r²SCAN predicts that Ca4 Cu1 Zn1 (P4/mmm) has a mean Bader basin volume (Ca) of 19.8 Å³, a mean Bader basin volume (Cu) of 44.9 Å³ and a mean Bader basin volume (Zn) of 52.2 Å³.
r2SCAN+rVV10 gives Ag1 Br2 Ga1 I2 (P1) a nearest neighbours (Ga–Br) of 2.36 Å, a nearest neighbours (Ga–I) of 2.55 Å and a nearest neighbours (Ag–Br) of 2.71 Å.
r2SCAN+U gives Cu1 O6 W1 Zn2 (P2_1/c) a magnetic moment of 0.00 μB per atom.
r2SCAN+U gives Cr2 Hf1 O8 Rb1 (C2/m) a field gradient Vzz (Rb) of -2.96 ×10²¹ V/m², a field gradient's asymmetry (Rb) of 0.06, a quadrupole coupling size (Rb) of 9.54 MHz, a highest NQR line (Rb) of 4.77 MHz, a field gradient Vzz (Cr) of 2.70 ×10²¹ V/m² and a field gradient's asymmetry (Cr) of 0.09.